First-principles data

At the BEEF-vdW on rescaled rev-vdW-DF2 geometries level, B in place of one Co atom 0.1 Å below the Co/Si-terminated CoSi(100) surface (remark: the same calculation in rev-vdW-DF2 missed its lab check on pure metals; the clean slab may be magnetic) shows a ΔE for host + BH3(g) → host with B replacing one Co + 3/2 H2(g) + Co(s, ferromagnetic) of 0.51 eV. According to DLPNO-CCSD(T)/CBS//B3LYP-D4 plus ωB97M-V/SMD solvation, the aqueous GeF3-SiH3 + OH⁻ reaction (Ge–Si cleavage, SiGe cluster model) (with 3 extra explicit water molecules and 1 M etchant, via an associative route) (remark: this method missed its lab check; the change with temperature is unreliable; ωB97M-V's barriers for Ge and SiGe are far above those from measured etch rates) has a log10(k_Eyring/s⁻¹) per bond at 80 °C with 1 mol/L etchant of -12.1. At the B2GP-PLYP-D3(BJ)//ωB97X-D3(BJ) level, the removal of one iodine atom from an isolated RuI(CO)4 molecule to leave Ru(CO)4 (remark: not checked against measurements) shows a D_0 of 1.83 eV. At the scalar-relativistic LDA level, an isolated neutral Al–Cl atom pair (lowest state found, E(AB) − E(A) − E(B)) (remark: not checked against measurements) shows an interaction potential at an internuclear distance of 0.9 Å of 89.02 eV, an interaction potential at an internuclear distance of 1 Å of 60.71 eV, an interaction potential at an internuclear distance of 1.1 Å of 40.15 eV, an interaction potential at an internuclear distance of 1.2 Å of 24.94 eV, an interaction potential at an internuclear distance of 1.3 Å of 14.10 eV and an interaction potential at an internuclear distance of 1.4 Å of 6.688 eV.